Computed values

LAK ΔSCF on r2SCAN geometries gives a Zn atom (neighbours O at 1.97, 2.00, 2.03 and 2.06 Å; nearest metal Zn at 2.78 Å) in a-InGaZnO₄ (cooling rate 3 K/ps) (quenched, defect-free, sample ID 4) (remark: not checked against measurements; a learned potential made the glass) a ΔEB(Zn 2p) with respect to the pristine-film Zn average of 0.30 eV.
r2SCAN+rVV10 predicts that SiH3(NMe2) adsorbed on bare Cu(100) (coverage 0.99 per nm², intact) has a shortest bond from adsorbate Si to surface Cu of 2.42 Å, a shortest bond from adsorbate N to surface Cu of 2.09 Å, a shortest bond from adsorbate H to surface Cu of 1.60 Å, a largest adsorption-induced change in Si-H bond length of 0.229 Å, a largest adsorption-induced change in Si-N bond length of 0.105 Å and a largest adsorption-induced change in C-N bond length of 0.023 Å.
ωB97X-D3(BJ) gives gaseous SeHEt (name: ethylhydridoselenium) a distance from central Se to ligand H of 1.464 Å, a distance from central Se to ligand C of 1.951 Å and a C–Se–H valence angle of 95 degrees.
r2SCAN ΔSCF predicts that a Ga atom (neighbours O at 1.80, 1.83 and 1.90 Å; H at 1.72 Å; nearest metal Ga at 3.16 Å; 1.72 Å from the defect) at an O vacancy holding one H (charge +1; as H on metal; the missing O was bonded to 2 Ga and 1 Zn; nearest metals Ga at 1.9 Å, Zn at 1.9 Å, Ga at 2.4 Å, Ga at 3.7 Å and Zn at 3.9 Å) in a-InGaZnO (In:Ga:Zn = 1:3:2) (remark: not checked against measurements; a learned potential made the glass; without the cell's charged background, about 0.2 eV higher per unit of positive charge) has a ΔEB(Ga 2p) with respect to the pristine-film Ga average of 0.15 eV.
HSE06 on r2SCAN geometries predicts that a Ga atom (neighbours O at 1.89, 1.91, 1.94, 2.00 and 2.04 Å; nearest metal Zn at 2.99 Å; 4.45 Å from the defect) at an O vacancy (charge +1; the missing O was bonded to 2 Ga and 1 Zn; nearest metals Ga at 1.6 Å, Zn at 2.0 Å, Ga at 2.5 Å, Ga at 2.8 Å and Ga at 3.2 Å) in Ga-Zn-O in the amorphous phase (Ga:Zn at. ratio 5:1) (remark: not checked against measurements; a learned potential made the glass; this method's Ga and In couplings were 30 to 70% too small in two measured radicals; the isotropic part lacks core polarization; this form is never the stable one in HSE06) has a ⁶⁹Ga isotropic HFC constant of 103 MHz, a smallest-magnitude principal component of the ⁶⁹Ga HFC tensor of 101 MHz, a ⁶⁹Ga HFC tensor principal value of intermediate magnitude of 101 MHz and a principal value of A(⁶⁹Ga) with the largest magnitude of 109 MHz.
PBE0-D3(BJ)//ωB97X-D3(BJ) predicts that the gas-phase dissociation Mo(C4H6) → Mo + 1,3-C4H6 (ligand: butadiene) (remark: not checked against measurements; a ground state's spin is unsure) has a 0 K bond dissociation energy of 1.18 eV.
r2SCAN+rVV10 predicts that wurtzite Al0.67Sc0.33N with Ca on 8.33% of the cation sites and Hf on 8.33% of the cation sites (stress-free, one quasi-random Al24Sc16Hf4Ca4N48 cell) has an effective coordination number of Al of 3.9, a mean bond length of aluminum atoms of 1.914 Å, an effective coordination number of Sc of 4.0, a mean bond length of scandium atoms of 2.094 Å, an effective coordination number of Hf of 4.1 and a mean bond length of hafnium atoms of 2.068 Å.
B2GP-PLYP-D3(BJ)//ωB97X-D3(BJ) gives the gas-phase dissociative ionization e⁻ + AlH2(OH) → AlH(OH) + H⁺ + 2 e⁻ (remark: not checked against measurements) a thermochemical threshold Eth(0 K) of 17.08 eV.
r2SCAN-D4/SMD//B3LYP-D4 gives the Si(OH)₂F-OSiH₃ + OH⁻ + N(CH₃)₄⁺ reaction (aqueous, Si-O cleavage, SiO₂ cluster model) (associative mechanism, 3 additional explicit waters, preformed etchant complex at 1 mol/L) (remark: this method missed its lab check; the change with temperature is unreliable) a decadic logarithm of the Eyring–Polanyi rate per bond in s⁻¹ at 80 °C with the pre-formed etchant complex at 1 mol dm⁻³ of 5.1.
HSE predicts that an added C atom (bonded to 1 C at 1.30 Å and 2 Si at 1.80 to 1.88 Å; 5.3 Å into the 4H-SiC from the interface at the C face (000-1) of 4H-SiC) at interstitial C (charge +1; spin moment 1 μB; 5.3 Å into the 4H-SiC from the interface at the C face (000-1) of 4H-SiC) in a stack of SiO2 on the polar faces of 4H-SiC (remark: one small model of the interface) has a ground-state IAO charge of C of -0.53 e.
optB88-vdW//r2SCAN+rVV10 predicts that the reaction HfCl4 → HfCl3* + Cl* at a full inhibitor layer of benzotriazole (bound by benzotriazole → C6H5N3*; 1.9 per nm²), less one molecule per cell, on clean Ru(0001) (in-plane cell area 1.57 nm²) (remark: not checked against measurements) has an ETS relative to the separated reactants of -2.59 eV, an energy barrier with respect to the adsorbed state of 0.08 eV, a change in transition-state energy on inhibition, inhibited minus uninhibited, most favourable site on each surface of -0.34 eV and an energy of the adsorbed products relative to the separated reactants of -2.61 eV.
LAK + Boltzmann transport with a constant relaxation time predicts that tetragonal YCoGa₅ (P4/mmm) (DFT-r2SCAN optimised crystal structure) (remark: the same calculation in r2SCAN missed its lab check on Hall coefficients for a constant mean free path; the mean Hall coefficient's sign depends on the scattering that is assumed) has an ordinary Hall effect (OHE) coefficient in a weak a-axis magnetic field at 295 K (negative for electrons) of 0.253 ×10⁻¹⁰ m³/C, an initial slope dρ_H/dB of the ordinary Hall resistivity at 295 K for B ∥ c (negative if electron-like) of -2.45 ×10⁻¹⁰ m³/C and an orientationally averaged weak-field ordinary Hall coefficient at 295 K of -0.648 ×10⁻¹⁰ m³/C.
transition-state theory on r2SCAN+rVV10 predicts that the reaction O-H* + SiMe2(nBu)(NMe2) → O-SiMe2(nBu)* + HNMe2 (SiMe2(nBu)(NMe2) = butyl(dimethylamino)dimethylsilane) on OH-terminated amorphous SiO₂ (4.1 OH nm⁻²) (lateral cell area 1.45 nm², under 10 Pa of gas) (remark: this method missed its lab check on sticking probabilities; one patch of a glass that a learned potential made; the slab has a lower form; with estimated vibrations) has a base-10 logarithm of the per-site net rate in s⁻¹ at 150 °C, assuming no competing reactions of 2.4, a base-10 logarithm of the per-site net rate in s⁻¹ at 250 °C, assuming no competing reactions of 1.2, a base-10 logarithm of the per-site net rate in s⁻¹ at 350 °C, assuming no competing reactions of 0.4 and a base-10 logarithm of the per-site net rate in s⁻¹ at 450 °C, assuming no competing reactions of -0.1.
HSE gives cerium-doped tetragonal-phase HfO₂ (P42/nmc), doping level 18.8% of cation sites (zero external stress, random alloy modelled by one Hf₂₆Ce₆O₆₄ SQS) (remark: the same calculation in r2SCAN+rVV10 missed its lab check; the tetragonal cell is distorted, and is tetragonal only on average) an orientationally averaged static dielectric constant, clamped cell of 28.9, a lowest principal static dielectric constant at constant strain of 24.6, an ε2^S (static, ε1^S ≤ ε2^S ≤ ε3^S, principal values) of 29.7 and a largest principal static εr at constant strain of 32.4.
rev-vdW-DF2 gives *HCOOH → *COOH + *H over Mo(321) (remark: this method missed its lab check) an Ea from the adsorbed reactant of 0.31 eV and a transition-state energy referenced to the vapour-phase reactant of -1.45 eV.
RPBE gives 4-atom Cu nucleus on a Pt(111) substrate (before reaction with the surface) (remark: the same calculation in r2SCAN+rVV10 missed its lab check) an energy of the heaped or upright form less the flat-lying form of 0.55 eV.
ωB97X-D3(BJ) (ωB97X-V for some structures) predicts that the gas-phase reaction MoOF4 + cyclo[OSiH2OSiH2OSiH2] → MoO(OSiH2OSiH2OSiH2F)F3 (second reactant: a molecular model of a siloxane ring of three Si; surface modeled: silica) has an entropy of the singlet transition state relative to the separated reactants at 298 K and 1 bar of -170.4 J/(mol K) and a zero-point energy correction to the activation enthalpy from separated reactants (singlet pathway) of 2.7 kJ mol⁻¹.
scalar-relativistic MP2 gives an isolated pair of neutral S and Co atoms (lowest electronic state found, relative to the separate atoms) (remark: not checked against measurements) an energy relative to the separated atoms at R = 0.2 Å of 8242.8 eV, an energy relative to the separated atoms at R = 0.25 Å of 5187.6 eV, an energy relative to the separated atoms at R = 0.3 Å of 3389.3 eV, an energy relative to the separated atoms at R = 0.4 Å of 1591.3 eV, an energy relative to the separated atoms at R = 0.45 Å of 1135.7 eV and an energy relative to the separated atoms at R = 0.5 Å of 835.9 eV.
transition-state theory with Eckart tunneling on PBE0-D3(BJ)//ωB97X-D3(BJ) predicts that the gas-phase protolysis Co(tmeda)Cl2 + HI → Co(tmeda)ClI + HCl (tmeda: tetramethylethylenediamine) (remark: the same calculation in ωB97M-V missed its lab check on rates) has a common logarithm of the high-pressure limiting rate coefficient in cm³ molecule⁻¹ s⁻¹ at 100 °C of -13.1, a common logarithm of the high-pressure limiting rate coefficient in cm³ molecule⁻¹ s⁻¹ at 200 °C of -13.3, a common logarithm of the high-pressure limiting rate coefficient in cm³ molecule⁻¹ s⁻¹ at 300 °C of -13.4 and a common logarithm of the high-pressure limiting rate coefficient in cm³ molecule⁻¹ s⁻¹ at 400 °C of -13.4.
ωB97M(2)//PBE0-D3(BJ) predicts that the gas-phase reaction Ti(NiPr2)4 → TiH(NiPr2)3 + iPrN=CMe2 (remark: not checked against measurements) has an enthalpy change of the reaction at 298 K of 118.6 kJ mol⁻¹.
scalar-relativistic r2SCAN predicts that a pair of neutral N and Os atoms in vacuum (lowest unrestricted SCF solution located) has a ⟨S²⟩ at 0.2 Å of 0.76, a ⟨S²⟩ at 0.25 Å of 0.76, a ⟨S²⟩ at 0.3 Å of 0.76, a ⟨S²⟩ at 0.35 Å of 0.77, a ⟨S²⟩ at 0.4 Å of 0.77 and a ⟨S²⟩ at 0.45 Å of 0.76.
HSE gives an interstitial zinc atom (Znᵢ) in diamond cubic Si (Fd3̄m) (charge +1, spin 1/2, about Td symmetry, nucleus: Si with 4 Si at 2.35 to 2.36 Å, 4.72 Å from the atom with the most spin, mean of 4 alike) (remark: probably depends on the cell's size; the isotropic part lacks core polarization) an A_iso(²⁹Si) of -14.4 MHz and an anisotropic part b of the silicon-29 hyperfine interaction (where A∥ = a + 2b) of -0.25 MHz.
LAK on r2SCAN geometries gives a Ga atom (bonded to 4 O; 3.42 Å from the defect) at interstitial H (charge -1; as a hydroxyl; nearest metals Zn at 2.3 Å, Zn at 2.4 Å, Ga at 2.4 Å, Zn at 2.7 Å and Zn at 2.9 Å) in a-InGaZnO (In:Ga:Zn = 1:3:6) (remark: such values missed their lab check; a learned potential made the glass; metals trap two of the electrons, and in HSE06 such forms are almost never as stable as charge +1) a NQCC C_Q for Ga-71 of -18.9 MHz.
optB88-vdW//rev-vdW-DF2 gives orthorhombic Hf₂Al₃ (Fdd2) (remark: not checked against measurements) a ΔGf(200 °C), harmonic approximation of -0.399 eV per atom, a ΔGf(300 °C), harmonic approximation of -0.394 eV per atom and a ΔGf(400 °C), harmonic approximation of -0.389 eV per atom.